Simulation summary

a-InGaZnO4 cooled at a rate of 3 × 10¹² K/s, O atom (neighbours Zn at 2.00 Å (which has 5 O), Zn at 2.02 Å (5 O), Zn at 2.05 Å (4 O), In at 2.18 Å (5 O)), defect-free, quenched sample 5, 1 eV broadening, energy scale calibrated to ZnO's measured peak by LAK with a full core hole on r2SCAN geometries (remark: such values missed their lab check; a learned potential made the glass) => O K-edge onset energy (σ = 0.25 Mb) 531.57 eV, centroid energy of the O K-edge absorption spectrum between 528 and 548 eV 538.48 eV, O K-edge XANES peak energy (peak 1 of 3) 534.1 eV, energy of the 2nd of 3 peaks in the O K-edge XANES 538.1 eV, O K-edge XAS peak energy E_peak (3rd of 3) 545.3 eV